Q: What does DFT-PBE give for Na4VO4 (I-4) (remark: doubtful: it includes the strain energy of another functional's geometry)?
A: The heat of formation is -1.8 eV per atom.